Fm-3m ThN(100) on Fd-3m La2Zr2O7(110) | r2SCAN+rVV10 with HSE06 band edges (remark: this method failed a lab check: a barrier's change between two metals on one substrate) | Schottky barrier to the conduction band: 0.89 eV | Schottky barrier to the valence band: 4.65 eV
NbRh3 (100)/cubic CdS (100) | r2SCAN+rVV10 with HSE06 band edges (remark: this method failed a lab check: a barrier's change between two metals on one substrate) | Schottky barrier to the conduction band: 0.70 eV | Schottky barrier to the valence band: 1.41 eV
NiSi (001)/GeAsSe (001) | r2SCAN+rVV10 with HSE06 band edges (remark: this method failed a lab check: a barrier's change between two metals on one substrate) | Schottky barrier to the conduction band: 1.20 eV | Schottky barrier to the valence band: 1.08 eV
fcc Co (100)/CaTiO3 (010) | r2SCAN+rVV10 with HSE06 band edges (remark: this method failed a lab check: a barrier's change between two metals on one substrate) | Schottky barrier to the conduction band: 0.59 eV | Schottky barrier to the valence band: 3.34 eV
YIr on GaAs(110) | r2SCAN with HSE06 band edges (remark: this method failed its lab check) | Schottky barrier to the conduction band: 0.48 eV | Schottky barrier to the valence band: 0.74 eV
Hf2Si on Si(001), with segregated Sc | r2SCAN with HSE06 band edges (remark: this method failed its lab check) | Schottky barrier to the conduction band: 0.23 eV | Schottky barrier to the valence band: 0.89 eV
NiAs on GaN(0001) | r2SCAN with HSE06 band edges (remark: this method failed its lab check) | Schottky barrier to the conduction band: 0.93 eV | Schottky barrier to the valence band: 2.22 eV
P6/mmm NbB2(11-20) on Fdd2 TiP2S6(110) | r2SCAN+rVV10 with HSE06 band edges (remark: this method failed a lab check: a barrier's change between two metals on one substrate) | Schottky barrier to the conduction band: 1.07 eV | Schottky barrier to the valence band: 1.26 eV
YF3 (001) (β-YF3 structure) covered by Au (111) | r2SCAN+rVV10 with HSE06 band edges | Schottky barrier to the conduction band: 5.30 eV
Si (111) with a CoSi2 overlayer, with segregated Hf | r2SCAN with HSE06 band edges (remark: this method failed its lab check) | Schottky barrier to the conduction band: 0.21 eV | Schottky barrier to the valence band: 0.91 eV
Mg0.6P0.4O1.6/single-layer WS2 interface | r2SCAN with hybrid band edges (remark: a learned potential made the glass; this method failed its lab check) | CBO (Mg0.6P0.4O1.6 minus WS2): 3.251 eV | VBO (barrier for holes from WS2 into Mg0.6P0.4O1.6): 3.06 eV
β-Ga2O3 (100) with a PdTe overlayer | r2SCAN with HSE06 band edges (remark: this method failed its lab check) | Schottky barrier to the conduction band: 1.02 eV | Schottky barrier to the valence band: 3.17 eV
Zr0.6Y0.4O1.8/4H-SiC interface | r2SCAN with hybrid band edges (remark: a learned potential made the glass; this method failed a lab check: barrier for electrons) | CBO (Zr0.6Y0.4O1.8 minus 4H-SiC): 0.368 eV
Si (001) with an Y3Si5 overlayer, with segregated Er | r2SCAN with HSE06 band edges (remark: this method failed its lab check; 4f levels left out) | Schottky barrier to the conduction band: 0.29 eV | Schottky barrier to the valence band: 0.82 eV
Si (111) with a Be4B overlayer | r2SCAN with HSE06 band edges (remark: this method failed its lab check) | Schottky barrier to the conduction band: 0.37 eV | Schottky barrier to the valence band: 0.75 eV
AlN (11−20) (wurtzite structure) covered by Ga (010) | r2SCAN+rVV10 with HSE06 band edges | Schottky barrier to the conduction band: 2.47 eV